DFT results

In<sub>2</sub>Rh<sub>4</sub>Ba<sub>3</sub> [No. 12] | DFT-r2SCAN | elastic constant (C11) 78.0 GPa | elastic constant (C12) 38.4 GPa | elastic constant (C13) 41.7 GPa | elastic constant (C22) 122 GPa | elastic constant (C23) 56.4 GPa | elastic constant (C33) 84.5 GPa
PtLa<sub>5</sub> [No. 8] | DFT-r2SCAN (remark: elastically unstable) | elastic constant (C11) 45.2 GPa | elastic constant (C12) 13.4 GPa | elastic constant (C13) 14.2 GPa | elastic constant (C22) 64.3 GPa | elastic constant (C23) 11.3 GPa | elastic constant (C33) 32.3 GPa
TlGaTe2 [I4/mcm] | r²SCAN+rVV10 | elastic constant (C11) 43.7 GPa | elastic constant (C12) 19.8 GPa | elastic constant (C13) 16.9 GPa | elastic constant (C33) 73.2 GPa | elastic constant (C44) 18.4 GPa | elastic constant (C66) 15.0 GPa
VGaF<sub>6</sub> [No. 148] | r²SCAN+U | elastic constant (C11) 81.1 GPa | elastic constant (C12) -19.3 GPa | elastic constant (C13) 34.2 GPa | elastic constant (C33) 124 GPa | elastic constant (C44) 67.0 GPa | elastic constant (C14) -31.3 GPa
Al<sub>6</sub>AuGd<sub>2</sub>Si<sub>4</sub> [No. 166] | DFT-r2SCAN | elastic constant (C11) 161 GPa | elastic constant (C12) 59.7 GPa | elastic constant (C13) 51.7 GPa | elastic constant (C33) 150 GPa | elastic constant (C44) 53.9 GPa | elastic constant (C14) 14.0 GPa
Y2TiS5 [Pnma] | DFT-r2SCAN | elastic constant (C11) 128 GPa | elastic constant (C12) 74.6 GPa | elastic constant (C13) 49.8 GPa | elastic constant (C22) 180 GPa | elastic constant (C23) 64.7 GPa | elastic constant (C33) 150 GPa
AlPd<sub>6</sub>Fe [No. 65] | DFT-r2SCAN | elastic constant (C44) 75.4 GPa | elastic constant (C55) 81.3 GPa | elastic constant (C66) 91.1 GPa
La6AuAs5 [C2/m] | r²SCAN+rVV10 | elastic constant (C46) 18.4 GPa
Al<sub>3</sub>ScC<sub>3</sub> [No. 194] | DFT-r2SCAN | elastic constant (C11) 394 GPa | elastic constant (C12) 105 GPa | elastic constant (C13) 69.0 GPa | elastic constant (C33) 331 GPa | elastic constant (C44) 159 GPa
Sr3AlBi3 [Cmce] | r²SCAN+rVV10 | elastic constant (C44) 16.9 GPa | elastic constant (C55) 14.9 GPa | elastic constant (C66) 17.2 GPa
GaZnCa<sub>6</sub> [No. 139] | DFT-r2SCAN | elastic constant (C11) 46.2 GPa | elastic constant (C12) 13.4 GPa | elastic constant (C13) 16.8 GPa | elastic constant (C33) 37.5 GPa | elastic constant (C44) 20.4 GPa | elastic constant (C66) 23.8 GPa
ZrCu<sub>2</sub>Te<sub>2</sub>Se [No. 12] | DFT-r2SCAN | elastic constant (C46) 1.8 GPa
orthorhombic CaYIr2Ge4 [Immm] | DFT-r2SCAN | elastic constant (C44) 59.6 GPa | elastic constant (C55) 30.9 GPa | elastic constant (C66) 53.7 GPa
Al<sub>3</sub>Cu<sub>2</sub>Y<sub>2</sub> [No. 12] | DFT-r2SCAN | elastic constant (C11) 145 GPa | elastic constant (C12) 69.2 GPa | elastic constant (C13) 41.5 GPa | elastic constant (C22) 153 GPa | elastic constant (C23) 73.6 GPa | elastic constant (C33) 156 GPa
BaWS4 [P21/c] | r²SCAN+rVV10 | elastic constant (C11) 67.7 GPa | elastic constant (C12) 16.0 GPa | elastic constant (C13) 20.3 GPa | elastic constant (C22) 56.3 GPa | elastic constant (C23) 10.4 GPa | elastic constant (C33) 52.0 GPa
WTi<sub>2</sub>Ge<sub>6</sub> [No. 21] | DFT-r2SCAN | elastic constant (C44) 100 GPa | elastic constant (C55) 104 GPa | elastic constant (C66) 115 GPa
Zr<sub>3</sub>P<sub>2</sub> [No. 62] | DFT-r2SCAN | elastic constant (C11) 260 GPa | elastic constant (C12) 109 GPa | elastic constant (C13) 83.0 GPa | elastic constant (C22) 208 GPa | elastic constant (C23) 116 GPa | elastic constant (C33) 237 GPa
AlPd<sub>2</sub>Y<sub>2</sub> [No. 15] | DFT-r2SCAN | elastic constant (C46) 5.6 GPa
Co<sub>6</sub>LiP<sub>4</sub> [No. 187] | DFT-r2SCAN | elastic constant (C11) 389 GPa | elastic constant (C12) 120 GPa | elastic constant (C13) 141 GPa | elastic constant (C33) 311 GPa | elastic constant (C44) 100 GPa
C30H28Co2N6O10 [P-1] | r²SCAN+rVV10 | elastic constant (C11) 34.2 GPa | elastic constant (C12) 22.2 GPa | elastic constant (C13) 15.5 GPa | elastic constant (C22) 99.2 GPa | elastic constant (C23) 11.7 GPa | elastic constant (C33) 29.8 GPa
Sc<sub>7</sub>CI<sub>12</sub> [No. 146] | r²SCAN+rVV10 | elastic constant (C15) -1.7 GPa
NbHfY<sub>2</sub>N<sub>4</sub> [No. 10] | DFT-r2SCAN | elastic constant (C11) 420 GPa | elastic constant (C12) 120 GPa | elastic constant (C13) 135 GPa | elastic constant (C22) 429 GPa | elastic constant (C23) 139 GPa | elastic constant (C33) 437 GPa
PtSc<sub>6</sub>Sb<sub>2</sub> [No. 189] | DFT-r2SCAN | elastic constant (C11) 143 GPa | elastic constant (C12) 56.0 GPa | elastic constant (C13) 59.3 GPa | elastic constant (C33) 112 GPa | elastic constant (C44) 54.6 GPa
Ca2Pt3AuAl4 [P-4m2] | DFT-r2SCAN | elastic constant (C11) 132 GPa | elastic constant (C12) 78.6 GPa | elastic constant (C13) 105 GPa | elastic constant (C33) 139 GPa | elastic constant (C44) 30.2 GPa | elastic constant (C66) 16.3 GPa